Simulation summary

TaNbMoMn (F-43m), (110) surface, 6.6 Å film / r2SCAN / total magnetic moment per atom 0.50 μB/atom
hexagonal BaMn3As3 (P63/m), (0001) face, 8.2 Å slab / PBEsol / total magnetic moment per atom 0.11 μB/atom
rhombohedral KTbS2 (R-3m), (11-20) face, 8.0 Å slab / HSE06 / total magnetic moment per atom 1.50 μB/atom
monoclinic ZrVTe4 (P2/m) / TM / total magnetic moment per atom 0.23 μB/atom
D019 Ni3In, (0001) face, 6.2 Å slab / HSE06 / total magnetic moment per atom 0.47 μB/atom
monoclinic CoGeO3 / PBEsol / total magnetic moment per atom 0.60 μB/atom
tetragonal ZrCo2Ni4 (I4/mmm) / HSE06 / total magnetic moment per atom 0.70 μB/atom
tetragonal FeTi2Si2 (P4/mbm), (1 0 0) face, 6.0 Å slab / BEEF-vdW / total magnetic moment per atom 0.23 μB/atom
BaSrNiMoO6 (F-43m) / HSE06 / total magnetic moment per atom 0.20 μB/atom
NiF3, (11-20) film, about 10 Å thick, with H for the outermost F / HSE06 / total magnetic moment per atom 0.25 μB/atom
orthorhombic Co4PtNi (Pmm2), (1 1 0) face, 4.1 Å slab / PBEsol / total magnetic moment per atom 1.39 μB/atom
orthorhombic MnCo2 (Cmcm), (0 0 1) face, 5.8 Å slab / vdW-DF2 (remark: doubtful) / total magnetic moment per atom 0.20 μB/atom
monoclinic Ni4Co2AuIn3 (Pm) / r2SCAN / total magnetic moment per atom 0.49 μB/atom
Mn4CuS8 (F-43m), (001) surface, 4.6 Å film / HSEsol (remark: not the ground state) / total magnetic moment per atom 1.00 μB/atom
PtPdNi2, (11-20)-oriented film, ca. 8 Å thick, outermost palladium exchanged for iron / r2SCAN / total magnetic moment per atom 0.85 μB/atom
tetragonal CrAg8 (I4/mmm), (0 0 1) face, 8.1 Å slab / PBEsol / total magnetic moment per atom 0.50 μB/atom
trigonal Na3Li3ZnNi2O6 (P31m) / r2SCAN / total magnetic moment per atom 0.27 μB/atom
cubic GdP (Fm-3m) / HSE06 / total magnetic moment per atom 3.50 μB/atom
hexagonal MoCo5 (P-62m), (10-10) face, 3.8 Å slab / vdW-DF2 / total magnetic moment per atom 1.03 μB/atom
rhombohedral UPt (R-3m), (11-20) face, 5.7 Å slab / HSE06 / total magnetic moment per atom 0.95 μB/atom
monoclinic Hf2VSnS8 (P2/m), two-dimensional (2D) nanosheet, 2-layer slab / r2SCAN+D3(BJ) / total magnetic moment per atom 0.08 μB/atom
tetragonal MgSc2Mn (P4/mmm), (1 1 0) face, 4.5 Å slab / HSE06 / total magnetic moment per atom 0.70 μB/atom
Ti4FePd3 (P4/mmm), (110) surface, 4.0 Å film / PBEsol / total magnetic moment per atom 0.25 μB/atom
CoNiCu3 (R3m), (11-20) surface, 7.4 Å film / PBEsol / total magnetic moment per atom 0.38 μB/atom